DFT results

| compound | space group | theory | formation energy [eV/atom] |
|---|---|---|---|
| AgScS2 | R-3m | r2SCAN | -1.4 |